Formula	Case	Theory	Remark	Result
wurtzite-phase ZnO (10-10), bare prior to replacing O with 2 F (6.0 per square nanometre)	recoil ejection of ZnF from the surface, ZnF with its bridging ligands kicked collectively along the outward normal, 1 Zn–O + 2 Zn–F + 1 F–Zn bonds to the surface, Zn depth 0.75 Å below the top atom, cell area 1.34 nm², 0 K	PBEsol on r2SCAN geometries	not checked against measurements	unrelaxed removal energy of neutral ZnF (all atoms fixed) 8.02 eV
(101) surface of α-cristobalite SiO2 bearing 4.9 single silanols per nm², with 0.6 HF per nm² added	recoil ejection of SiF from the surface, whole SiF group kicked along the outward surface normal, 3 Si–O bonds to the surface, group's Si atom 3.13 Å below the topmost atom, 1.63 nm² cell, 0 K	r2SCAN+rVV10 on r2SCAN geometries	not checked against measurements	unrelaxed removal energy of neutral SiF (all atoms fixed) 16.46 eV
initially clean TiN(100) with 22.4 O atoms added per nm²	recoil ejection of O from the surface, outermost O atom with 2 O-Ti bonds to the surface, recoil along the outward surface normal, 0.71 nm² cell, 0 K	PBEsol on r2SCAN geometries	not checked against measurements	rigid dissociation energy for loss of neutral O (no atoms relaxed) 9.20 eV
chlorinated m-HfO2(-111) with 2.3 singly coordinated and 6.9 bridging Cl per nm²	recoil ejection of HfCl3 from the surface, outward kick normal to the surface on all of HfCl3 including shared ligands, 4 Hf-O and 5 Cl-Hf bonds to the surface, Hf 2.16 Å below the highest atom, A = 1.31 nm², T = 0 K	r2SCAN+rVV10 on r2SCAN geometries	not checked against measurements	unrelaxed removal energy of neutral HfCl3 (all atoms fixed) 16.21 eV
(100) silicon substrate, originally bare with buckled dimers in a p(2×2) pattern, that has taken up 8.5 × 10¹⁴ Cl atoms cm⁻²	recoil ejection of Cl from the surface, primary knock-on atom Cl in the topmost position, 1 Cl–Si bond to the slab, directed along the normal toward vacuum, 1.18 nm² cell, 0 K	RPBE on r2SCAN geometries	the same calculation in r2SCAN missed its lab check on differences between elements' cohesive energies	rigid dissociation energy for loss of neutral Cl (no atoms relaxed) 4.03 eV
O/Al(110) at a coverage of 2.2 atoms/nm²	recoil ejection of AlO from the surface, whole AlO group kicked away from the surface along its normal, ligands shared with neighbours included, 6 Al-Al, 1 Al-O and 2 O-Al surface bonds, Al 1.29 Å below the topmost atom, 0.90 nm² slab cell at 0 K	r²SCAN	this method missed its lab check on differences between elements' cohesive energies	unrelaxed removal energy of neutral AlO (all atoms fixed) 7.34 eV
rearranged amorphous Al2O3 with F	recoil ejection of AlF from the surface, whole AlF group kicked along the outward surface normal, 3 Al–O bonds to the surface, group's Al atom 1.40 Å below the topmost atom, 1.11 nm² cell, 0 K	r2SCAN+rVV10 on r2SCAN geometries	not checked against measurements; a learned potential made the glass	unrelaxed removal energy of neutral AlF (all atoms fixed) 10.99 eV
clean Ge(100)-p(2×2) buckled-dimer surface after addition of 1.6 HF per nm²	recoil ejection of H from the surface, 1.28 nm² slab at 0 K, H launched along the outward normal from 0.15 Å below the top atom, 1 bond to substrate Ge	HSE06 on r2SCAN geometries	the same calculation in r2SCAN missed its lab check on differences between elements' cohesive energies	rigid dissociation energy for loss of neutral H (no atoms relaxed) 3.12 eV